Computed values

compound, space group, case, functional, remark, result
Nb3Mo3AgAl, "R3, #146", -, rSCAN, -, density of states within about 0.4 eV of the Fermi energy 1.028 states/eV per atom
HgRhF6, "R-3, #148", "Sb incorporated on the Hg sublattice, substitution level 1/4", PBEsol, -, ΔE_sub -3.17 eV
HfTiTe4, P2/m, "sheet, 1 layer", HSE06+D3(BJ), -, work function 4.77 eV
Sr3IrO6, "P21/c, #14", "neutral O-site vacancy (site 3 of 3), pure-element reservoirs, 40-atom supercell", PBEsol, not the ground state, formation energy 2.89 eV
ZrHf2Se, "Cmcm, #63", -, r2SCAN, -, volume 20.2 Å^3/atom
Ba4Ir3RhSb4F4, I-42m, -, r2SCAN, -, crystallographic density Dx 8.210 g/cm3; average nearest-neighbor distance ⟨dNN⟩ 2.629 angstrom; cell parameter a 6.133 angstrom; cell length c 19.27 angstrom; average distance from Rh to its 4 nearest neighbors 2.614 angstrom; average distance from Ir to its 4 nearest neighbors 2.617 angstrom
TaIr2, I41/amd, -, r2SCAN, -, cell parameter a 3.893 angstrom; cell length c 24.10 angstrom; crystallographic density Dx 20.57 g/cm3; average nearest-neighbor distance ⟨dNN⟩ 2.721 angstrom; minimum interatomic distance 2.704 angstrom
La2Pd4Sb3As, P-4m2, "neutral La vacancy, 30-atom cell, from the pure elements", r2SCAN+SOC, doubtful: it includes the strain energy of another functional's geometry, formation energy 4.49 eV
Ta6W5Ru, "Immm, #71", "neutral W-site vacancy (site 1 of 3), 24-atom supercell", LDA, -, density of states within about 0.4 eV of the Fermi energy 0.675 states/eV per atom
Mg3ZnIn4As4Se4, "R3m, #160", -, HSE06, -, calculated VBM–CBM gap 1.27 eV
ZrTiSe2Te2, P3m1, "neutral Te-on-Se antisite (next to 3 Zr), 24-atom cell", LDA, -, density of states within about 0.4 eV of the Fermi energy 0.442 states/eV per atom
Mg2Ni3B, "R-3m, #166", "neutral B-on-Ni antisite, 24-atom supercell", HSE06, -, density of states within about 0.4 eV of the Fermi energy 0.266 states/eV per atom
Ti4CrC2N3, "R3m, #160", -, HISS, -, maximum local spin moment 2.565 Bohr magnetons
ScPtAgZn (1 1 0), "F-43m, #216", 11.3-Å-thick slab, MACE-MPA-0 (machine-learned potential), -, E_surf 0.91 J/m²
Sr4Pt2Cd6Al7Ga, "I-42m, #121", -, PET-MAD-S 1.6 (machine-learned potential), -, volume 22.8 Å^3/atom
AgInSn, F-43m, "(110) surface, 9.3 Å film", r2SCAN, -, calculated VBM–CBM gap 0.00 eV
BaSr3Ag4As2Sb2, "Cm, #8", -, MACE-MPA-0 (machine-learned potential), -, polycrystalline transverse sound velocity 2.037 km s⁻¹; Debye temperature derived from elastic moduli 222.2 K
Y2Pt4Al3Sn, "C222, #21", "Cu incorporated on the Pt sublattice (site 1 of 3), substitution level 1/12", PBEsol, -, density of states within about 0.4 eV of the Fermi energy 0.492 states/eV per atom
SrFeN2, -, "film with its surfaces parallel to the (110) planes, thickness ≈ 9 Å, indices referred to the ordered cell", SOGGA, -, work function 2.07 eV
cubic K3Bi, -, "Sb incorporated on the Bi sublattice, substitution level 1/8", vdW-DF, -, calculated widest band gap in the vicinity of the Fermi level 0.373 eV; calculated E_gap (HOMO-LUMO) 0.373 eV
Co2PtCu12Al, "C2/m, #12", "neutral Pt-on-Co antisite, 32-atom supercell", PBEsol, -, density of states within about 0.4 eV of the Fermi energy 0.570 states/eV per atom; spin polarization near EF -40.39 %; total spin magnetic moment of the cell 3.983 Bohr magnetons; maximum local spin moment 1.365 Bohr magnetons
Mg5RhAg, "P4/mmm, #123", "neutral Mg-site vacancy (11-fold site), pure-element reservoirs, 28-atom supercell", HSE06, doubtful: it includes the strain energy of another functional's geometry, formation energy 0.51 eV
CsNiC2N2Br, "I4/mmm, #139", "neutral C-on-N antisite, pure-element reservoirs, 28-atom supercell", PET-OMat-S (machine-learned potential), -, formation energy 3.00 eV
Zn3S2Te, "R3m, #160", "Al incorporated on the Zn sublattice (next to 3 S and 1 Te), substitution level 1/12", PBEsol, -, ΔE_sub 0.92 eV